harmonic transition-state theory on optB88-vdW//rev-vdW-DF2 gives the decomposition of surface-bound HCHO to surface-bound CH2 and oxygen adatom on Mo(110) (remark: the same calculation in rev-vdW-DF2 missed its lab check on barriers) a log10(kf/s⁻¹) at 200 °C of 9.5, a log10(kf/s⁻¹) at 300 °C of 10.1, a log10(kf/s⁻¹) at 400 °C of 10.6, a log10 of the reverse reaction rate per site in s⁻¹ at unit coverages and 300 °C of -4.9 and a log10 of the fraction of gas-phase collisions with the surface that lead to reaction at 300 °C of 0.0.
harmonic transition-state theory on RPBE//rev-vdW-DF2 gives formation of cyclo[C(CHCH)CCHCHCHCH]* and H* from cyclo[C(CHCH)CHCHCHCHCH]* on the Ru(10-15) facet a log10(kf/s⁻¹) at 200 °C of 4.5, a log10(kf/s⁻¹) at 300 °C of 6.1, a log10(kf/s⁻¹) at 400 °C of 7.2 and a log10 of the reverse reaction rate per site in s⁻¹ at unit coverages and 300 °C of 6.4.
harmonic transition-state theory on r2SCAN+rVV10//rev-vdW-DF2 gives the reaction AlClI3* → AlI3* + Cl* on Al/Ir-terminated IrAl(110) (remark: the same calculation in rev-vdW-DF2 missed its lab check on barriers; a bond is so stretched that an adsorbate may be little more than its pieces; the path may rise further; the barrier may be far too high, as the path may not begin at the reactant's lowest pose; only an estimate, as no saddle converged) a log10(kf/s⁻¹) at 200 °C of -4.4, a log10(kf/s⁻¹) at 300 °C of -1.5 and a log10(kf/s⁻¹) at 400 °C of 0.5.
harmonic transition-state theory on r2SCAN+rVV10//rev-vdW-DF2 predicts that the fragmentation of adsorbed SiI3N(CH3)2 into N(CH3)2 and SiI3 adspecies on Si-terminated t-MoSi2(112) (remark: the same calculation in rev-vdW-DF2 missed its lab check on barriers; only an estimate, as no saddle converged; further bonds break past the saddle) has a log10(kf/s⁻¹) at 200 °C of 5.2, a log10(kf/s⁻¹) at 300 °C of 6.8, a log10(kf/s⁻¹) at 400 °C of 7.8, a log10 of the reverse reaction rate per site in s⁻¹ at unit coverages and 300 °C of -5.4 and a log10 of the fraction of gas-phase collisions with the surface that lead to reaction at 300 °C of -2.4.
harmonic transition-state theory on RPBE//rev-vdW-DF2 gives the decomposition of surface-bound CH2CCCHCHC to surface-bound CHCCCHCHC and hydrogen adatom on Ir(211) a log10(kf/s⁻¹) at 200 °C of 7.4, a log10(kf/s⁻¹) at 300 °C of 8.6, a log10(kf/s⁻¹) at 400 °C of 9.4 and a log10 of the reverse reaction rate per site in s⁻¹ at unit coverages and 300 °C of 4.2.
harmonic transition-state theory on rev-vdW-DF2 gives the reaction CH3C(CH2)NH2* → CH2C(CH2)NH2* + H* on Al-terminated θ-CuAl2(001) (remark: this method missed its lab check on barriers) a log10(kf/s⁻¹) at 200 °C of -1.0, a log10(kf/s⁻¹) at 300 °C of 1.5, a log10(kf/s⁻¹) at 400 °C of 3.4, a log10 of the reverse reaction rate per site in s⁻¹ at unit coverages and 300 °C of 5.0 and a log10 of the fraction of gas-phase collisions with the surface that lead to reaction at 300 °C of -1.8.
harmonic transition-state theory on r2SCAN+rVV10//rev-vdW-DF2 predicts that the reaction CHCHCCHO* → CHCHCCO* + H* on Cu(111) (remark: the same calculation in rev-vdW-DF2 missed its lab check on barriers) has a log10(kf/s⁻¹) at 200 °C of 4.1, a log10(kf/s⁻¹) at 300 °C of 5.8, a log10(kf/s⁻¹) at 400 °C of 7.0 and a log10 of the reverse reaction rate per site in s⁻¹ at unit coverages and 300 °C of 7.2.
harmonic transition-state theory on rev-vdW-DF2 predicts that SiClN(CH3)2(a) → N(CH3)2(a) + SiCl(a), NiSi(111), Ni/Si termination (remark: this method missed its lab check on barriers; the surface itself rearranges; the saddle has no imaginary mode on a rigid slab; the barrier may be too low, as DFT didn't follow the whole path) has a log10(kf/s⁻¹) at 200 °C of 8.6, a log10(kf/s⁻¹) at 300 °C of 9.4 and a log10(kf/s⁻¹) at 400 °C of 9.9.
harmonic transition-state theory on rev-vdW-DF2 predicts that the reaction Mo((CH3)3CN)2(N(CH3)2)2(NH2)* → Mo((CH3)3CN)2(N(CH3)2)2* + NH2* on Mo/N-terminated β-Mo2N(001) (remark: this method missed its lab check on barriers) has a log10(kf/s⁻¹) at 200 °C of 9.4, a log10(kf/s⁻¹) at 300 °C of 10.1, a log10(kf/s⁻¹) at 400 °C of 10.6 and a log10 of the reverse reaction rate per site in s⁻¹ at unit coverages and 300 °C of -0.5.
harmonic transition-state theory on RPBE//rev-vdW-DF2 gives the reaction Al(C2H5)3* + TiCl4* → Al(C2H5)3Cl* + TiCl3* on Al-terminated γ-TiAl(110) a log10 of the forward rate coefficient in s⁻¹ per surface site at 200 °C, for unit coverages of the reactants of 3.5, a log10 of the forward rate coefficient in s⁻¹ per surface site at 300 °C, for unit coverages of the reactants of 5.3 and a log10 of the forward rate coefficient in s⁻¹ per surface site at 400 °C, for unit coverages of the reactants of 6.6.
harmonic transition-state theory on optB88-vdW//rev-vdW-DF2 gives the reaction Ni(Me-amd)* → Ni(CH3NC(CH3)NCH2)* + H* on Ni-terminated δ-Ni2Si(100) (axes b < a < c) (Me-amd: N,N'-dimethylacetamidinate) (remark: the same calculation in rev-vdW-DF2 missed its lab check on barriers; the barrier may be too low, as DFT didn't follow the whole path) a log10(kf/s⁻¹) at 200 °C of 4.8, a log10(kf/s⁻¹) at 300 °C of 6.2, a log10(kf/s⁻¹) at 400 °C of 7.2 and a log10 of the reverse reaction rate per site in s⁻¹ at unit coverages and 300 °C of 8.3.
harmonic transition-state theory on r2SCAN+rVV10//rev-vdW-DF2 predicts that the elementary step *SiO → *O + *Si on Rh(111) (remark: the same calculation in rev-vdW-DF2 missed its lab check on barriers; the slab's lower magnetic state isn't used) has a log10(kf/s⁻¹) at 200 °C of 0.5, a log10(kf/s⁻¹) at 300 °C of 2.5, a log10(kf/s⁻¹) at 400 °C of 4.0, a log10 of the reverse reaction rate per site in s⁻¹ at unit coverages and 300 °C of 5.8 and a log10 of the fraction of gas-phase collisions with the surface that lead to reaction at 300 °C of 0.0.
harmonic transition-state theory on r2SCAN+rVV10//rev-vdW-DF2 predicts that the reaction CH2NH* → CH2N* + H* on Si-terminated TiSi(210) (axes b < c < a) (remark: the same calculation in rev-vdW-DF2 missed its lab check on barriers) has a log10(kf/s⁻¹) at 200 °C of 5.4, a log10(kf/s⁻¹) at 300 °C of 6.9, a log10(kf/s⁻¹) at 400 °C of 7.9, a log10 of the reverse reaction rate per site in s⁻¹ at unit coverages and 300 °C of 2.6 and a log10 of the fraction of gas-phase collisions with the surface that lead to reaction at 300 °C of 0.0.
harmonic transition-state theory on rev-vdW-DF2 predicts that the elementary step SiHCl3* → SiCl3* + H* on the Ru/Si-terminated (110) surface of RuSi in the CsCl structure type (remark: this method missed its lab check on barriers; the path may rise further; it probably has a faster way to split; only an estimate, as no saddle converged) has a log10(kf/s⁻¹) at 200 °C of 11.9, a log10(kf/s⁻¹) at 300 °C of 11.9, a log10(kf/s⁻¹) at 400 °C of 12.0, a log10 of the reverse reaction rate per site in s⁻¹ at unit coverages and 300 °C of 0.6 and a log10 of the fraction of gas-phase collisions with the surface that lead to reaction at 300 °C of -1.1.
harmonic transition-state theory on r2SCAN+rVV10//rev-vdW-DF2 predicts that the elementary step cyclo[CH(SiH)CHCHCHCH]_ads → cyclo[CH(Si)CHCHCHCH]_ads + H_ads at the Si-terminated TaSi2(10-12) surface (remark: the same calculation in rev-vdW-DF2 missed its lab check on barriers) has a log10(kf/s⁻¹) at 200 °C of 13.0, a log10(kf/s⁻¹) at 300 °C of 13.0, a log10(kf/s⁻¹) at 400 °C of 13.0 and a log10 of the reverse reaction rate per site in s⁻¹ at unit coverages and 300 °C of 10.4.
harmonic transition-state theory on rev-vdW-DF2 predicts that the reaction chd* → cyclo[CH2CHCHCHCHCH]* + H* on Si-terminated C54-TiSi2(111) (chd: 1,3-cyclohexadiene) (remark: this method missed its lab check on barriers) has a log10(kf/s⁻¹) at 200 °C of 7.3, a log10(kf/s⁻¹) at 300 °C of 8.4, a log10(kf/s⁻¹) at 400 °C of 9.2, a log10 of the reverse reaction rate per site in s⁻¹ at unit coverages and 300 °C of 8.2 and a log10 of the fraction of gas-phase collisions with the surface that lead to reaction at 300 °C of -2.9.
harmonic transition-state theory on optB88-vdW//rev-vdW-DF2 predicts that Mo(CH3C(CH2)(CH3)N)* → Mo* + CH3C(CH2)(CH3)N* on the Si-terminated Mo5Si3(110) surface (remark: the same calculation in rev-vdW-DF2 missed its lab check on barriers) has a log10(kf/s⁻¹) at 200 °C of 2.3, a log10(kf/s⁻¹) at 300 °C of 4.0, a log10(kf/s⁻¹) at 400 °C of 5.2 and a log10 of the reverse reaction rate per site in s⁻¹ at unit coverages and 300 °C of 8.7.
harmonic transition-state theory on rev-vdW-DF2 predicts that the splitting of Ti(C2H5)Br3* into TiBr3* and C2H5* on the Al3Ti(110) surface with aluminum as the outermost layer (remark: this method missed its lab check on barriers) has a log10(kf/s⁻¹) at 200 °C of 8.1, a log10(kf/s⁻¹) at 300 °C of 9.1 and a log10(kf/s⁻¹) at 400 °C of 9.8.
harmonic transition-state theory on RPBE//rev-vdW-DF2 gives CN(ads) → C(ads) + N(ads) on CoSi(100) with Co/Si termination a log10(kf/s⁻¹) at 200 °C of -13.9, a log10(kf/s⁻¹) at 300 °C of -9.3 and a log10(kf/s⁻¹) at 400 °C of -6.0.
harmonic transition-state theory on r2SCAN+rVV10//rev-vdW-DF2 predicts that the reaction N2* → 2 N* on Sc/Si-terminated ScSi(010) (axes c < a < b) (remark: the same calculation in rev-vdW-DF2 missed its lab check on barriers; an earlier saddle may be higher; no saddle was found on the path) has a log10(kf/s⁻¹) at 200 °C of 12.1, a log10(kf/s⁻¹) at 300 °C of 12.2, a log10(kf/s⁻¹) at 400 °C of 12.3 and a log10 of the fraction of gas-phase collisions with the surface that lead to reaction at 300 °C of 0.0.
harmonic transition-state theory on RPBE//rev-vdW-DF2 predicts that cyclo[CCCCHCHCH]* → CCHCHCHCC* on the Al-terminated (100) slab of RuAl (remark: only an estimate, as no saddle converged) has a log10(kf/s⁻¹) at 200 °C of -11.8, a log10(kf/s⁻¹) at 300 °C of -7.4, a log10(kf/s⁻¹) at 400 °C of -4.4 and a lg(k_rev/s⁻¹) at 300 °C of 7.3.
harmonic transition-state theory on r2SCAN+rVV10//rev-vdW-DF2 gives the surface reaction SiHN(C(CH3)(NCH3))(CH3)(ads) → SiN(C(CH3)(NCH3))(CH3)(ads) + H(ads) on IrSi(011) with Si termination (lattice parameters b < a < c) (remark: the same calculation in rev-vdW-DF2 missed its lab check on barriers) a log10(kf/s⁻¹) at 200 °C of 6.5, a log10(kf/s⁻¹) at 300 °C of 7.6, a log10(kf/s⁻¹) at 400 °C of 8.4 and a log10 of the reverse reaction rate per site in s⁻¹ at unit coverages and 300 °C of 6.5.